Simulation summary

Crystal & System & Theory & Remark & out-of-plane IR intensity per cell [km/mol] \\
\hline
pristine Ru(0001) slab & band of the antisymmetric deformation of CH3 bonded to three Ru (2 modes per cell) at the reacting site after the step InMe3 → InMe2* + Me*, lateral cell size 1.0 nm² & PBEsol & not checked against measurements; the product may have lower forms & 0.0 \\